We ran PET-MAD-S 1.6 (machine-learned potential) on the (110) surface plane of ThSe (space group No. 221) (20.4 Å thin film) and found that its specific surface energy is 0.79 J/m2. We ran DFT (LDA) on a vanadium dopant on a Zr site in cubic ZrN (doped with 12.5% vanadium) and found that its near-Fermi-level density of states (DOS, window half-width ≈ 0.4 eV) is 0.354 states/eV per atom, its near-E_F spin polarization is 1.73 %, its net magnetic moment of the simulation cell (spin only) is 0.885 μB and its largest on-site spin moment is 0.845 μB. When the (100) surface plane of MgAg2GeSe4 (space group No. 82) (8.9 Å thin film) is calculated with PET-OMat-S (machine-learned potential), the specific surface energy is 0.39 J/m2. When the (100) surface plane of Ca2Au2Al (space group No. 15) (4.9 Å thin film) is calculated with DFT-r2SCAN, the specific surface energy is 0.73 J/m2. When a Zn dopant on a Cu site (ZnCu) in AgCu2Ga2 (space group No. 127) (1 out of 12) is calculated with r²SCAN+SOC, the near-Fermi-level density of states (DOS, window half-width ≈ 0.4 eV) is 0.205 states/eV per atom. When a Na dopant on a K site (NaK) (site 2 of 2) in K2SrSnCl6 (space group No. 146) (1 out of 6) is calculated with AM05 (remark: doubtful: it includes the strain energy of another functional's geometry), the substitution energy E_sub is 0.57 eV. We ran DFT-r2SCAN on a Ti dopant on a Hf site (TiHf) in MgHf2Ga9 (space group No. 123) (1 out of 8) and found that its a-axis length is 4.051 Å, its cell length c is 12.40 Å, its mean dopant–neighbour distance over the 12 closest atoms is 2.840 Å and its per-atom volume change ΔV/V_0 is -0.595 %. We ran DFT-r2SCAN on Cs2SrSn2Se4 (space group No. 12) (remark: doubtful) and found that its hole effective mass m_h* harmonically averaged over directions is 0.610 m_e. When a film with its surfaces parallel to the (11-20) planes of FrLuSe2 (~8 Å thick, indexed on the ordered crystal's axes, outermost Fr replaced by Cs) is calculated with DFT-r2SCAN, the E_vac − E_CBM is 1.80 eV. We ran DFT-HSE06 on the (100) surface plane of Ag3AsS4 (space group No. 31) (15.5 Å thin film) and found that its mean NN distance is 2.306 Å, its slab thickness d between the centres of the outermost atoms is 15.55 Å and its closest atom–atom distance is 2.144 Å. We ran HISS on the (110) surface plane of Ca5Ag (space group No. 123) (5.3 Å thin film) (remark: doubtful: it includes the strain energy of another functional's geometry) and found that its specific surface energy is 0.47 J/m2. When the (10-11) surface plane of ScCo6Ge6 (space group No. 191) (3.8 Å thin film) is calculated with DFT-r2SCAN, the vacuum work function is 4.65 eV. When the (010) surface plane of Cu2SiSeTe2 (space group No. 36) (10.5 Å thin film) is calculated with DFT-r2SCAN, the E_vac − E_CBM is 4.72 eV. We ran DFT-r2SCAN on Ba2CaSeO6 (space group No. 225) and found that its cell volume per atom is 13.8 Å³/atom. When Pd5Ag2 (space group No. 15) is calculated with DFT (LDA), the near-Fermi-level density of states (DOS, window half-width ≈ 0.4 eV) is 1.371 states/eV per atom. We ran HSEsol on the (001) surface plane of La2PdNiCu (space group No. 11) (14.0 Å thin film) and found that its calculated bandgap energy is 0.00 eV. When the (111) surface plane of Mn3Rh (space group No. 221) (8.2 Å thin film) is calculated with HISS, the calculated bandgap energy is 0.00 eV. When the (100) surface plane of Ba3SiCl2 (space group No. 71) (11.7 Å thin film) is calculated with DFT-PBEsol, the specific surface energy is 0.56 J/m2. When the (11-20) surface of Co (space group P6/mmm) (9.7 Å film) is calculated with DFT-PBEsol, the near-Fermi-level density of states (DOS, window half-width ≈ 0.2 eV) is 0.966 states/eV per atom, the near-E_F spin polarization is -64.85 % and the largest on-site spin moment is 1.835 μB. We ran DFT-PBEsol on Bi substituting for Al (site 4 of 4) in kyanite (Al2SiO5) (1 in 8) (remark: doubtful: the cell isn't fully relaxed) and found that its substitution energy E_sub is 7.08 eV. We ran DFT-r2SCAN on CdAlAsSe (space group No. 160) and found that its a-axis length is 4.120 Å, its cell length c is 20.74 Å, its crystallographic density D_x is 4.793 g/cm3, its mean NN distance is 2.482 Å and its avg. distance from Al to its 4 NNs is 2.469 Å. We ran DFT-PBEsol on a Ti dopant on a W site (TiW) in WAl12 (space group No. 204) (1 out of 4) and found that its substitution energy E_sub is 0.23 eV. When a film with its surfaces parallel to the (10-10) planes of LiTl2TiCl6 (≈12-Å-thick layer, indices in the ordered crystal's lattice basis) is calculated with DFT-r2SCAN, the total magnetic moment per atom is 0.10 μ_B/atom. We ran MS-PBEl on an As dopant on a Te site (AsTe) (site 1 of 2) in Hf5S2Se6Te2 (space group No. 156) (1 out of 6) and found that its near-Fermi-level density of states (DOS, window half-width ≈ 0.4 eV) is 0.146 states/eV per atom. When IrCo2NiGa4 (space group R-3m) is calculated with HSEsol, the total magnetic moment per atom is 0.32 μ_B/atom. When a film with its surfaces parallel to the (110) planes of LaIn (t ≈ 14 Å, outermost In atoms replaced with Ag) is calculated with DFT-PBEsol, the mean NN distance is 3.206 Å, the out-of-plane distance between the outermost atoms is 10.75 Å and the nearest-neighbour distance from a substitution site to the rest of the slab is 3.099 Å. When a 2D sheet of InGeS3 (space group No. 162) (4-layer slab) is calculated with r²SCAN+D3(BJ), the valence band maximum below the vacuum level is 6.40 eV. When S substituting for N (site 8 of 8) in Sc5In3N8 (space group P4mm) (3.12% S) is calculated with DFT-r2SCAN, the a-axis length is 3.240 Å, the cell length c is 18.41 Å, the mean dopant–neighbour distance over the 6 closest atoms is 2.481 Å and the per-atom volume change ΔV/V_0 is 1.763 %. We ran DFT (LDA) on the (11-20) surface plane of Ba2PtAl2 (space group No. 166) (6.4 Å thin film) (remark: doubtful: it includes the strain energy of another functional's geometry) and found that its specific surface energy is 0.91 J/m2. We ran DFT-PBEsol on the (100) surface of Fe2Zr2CSi2 (space group C2/m) (7.9 Å film) and found that its vacuum work function is 4.06 eV. When Pd substituting for Ag (site 2 of 2) in PtAgO2 (space group P2/m) (1 in 6) is calculated with DFT-r2SCAN, the substitution energy E_sub is 0.66 eV. When a neutral missing Sc atom (VSc) in MgScNb2N4 (space group No. 10) (supercell size: 32 atoms) is calculated with r²SCAN+SOC, the near-Fermi-level density of states (DOS, window half-width ≈ 0.4 eV) is 0.306 states/eV per atom.